Calculated properties

| Formula | Symmetry | System | Theory | Remark | Result |
|---|---|---|---|---|---|
| Ti6Nb2C7 | P4_332 | - | DFT (r2SCAN) | - | bulk modulus 235 GPa |
| ZrSe2 | P-3m1 | - | hybrid DFT (HSE06) | - | energy of formation -1.56 eV per atom |
| Li4YMgN3 | C222 | - | hybrid DFT (HSE06) | - | theoretical least direct gap 3.42 eV; theoretical band gap with spin-orbit coupling 3.39 eV |
| Cs16Li16Co7BO32 | P1 | - | r2SCAN+U | - | volume 16.4 Å³ per atom |
| NaTlAs4O12 | C2/m | - | hybrid DFT (HSE06) | - | theoretical band gap with spin-orbit coupling 3.18 eV |
| Y2RuIr | P4/mmm | (111) surface | DFT (r2SCAN) | - | surface energy 1.76 J/m² |
| HfCo2Si2 | I4/mmm | (105) surface, spin polarisation off | DFT (r2SCAN) | - | surface energy 2.29 J/m² |
| olivine-type Ca2SiS4 | - | (100) surface | DFT (r2SCAN) | - | surface energy 0.60 J/m² |
| SnGe2O6 | P4_2/mnm | - | the study of doping limits (r2SCAN, against HSE06's band edges) | - | p-type doping limit above the valence-band top 0.65 eV; n-type doping limit below the conduction-band bottom -1.57 eV |
| ZrMnZn4 | F-43m | - | DFT (r2SCAN) | - | bulk modulus 97 GPa |
| TaMnAl5Si | P4/mmm | - | DFT (r2SCAN) | - | net moment 0.27 μB per atom |
| Yb4ZrN4 | R-3m | - | DFT (r2SCAN) | the magnetic order is undecided | largest atomic moment 0.48 μB; magnetisation 0.00 T; size of the spin polarisation at Fermi level 0.00 % |
| Pb2MnO6 | P4_2/mnm | - | r2SCAN+U | - | volume 12.3 Å³ per atom |
| Rb2CuTaSe4 | Fddd | - | hybrid DFT (HSE06) | - | theoretical least direct gap 2.71 eV |
| YHfF7 | P2_1 | - | DFT (r2SCAN) | - | volume 15.3 Å³ per atom |
| Hf24In7Ga8B24 | P-62m | - | DFT (r2SCAN) | - | density 10.67 g/cm³; energy above competing phases 59 meV/atom; cohesive energy 6.16 eV/atom; states at Fermi level 0.25 per eV per atom |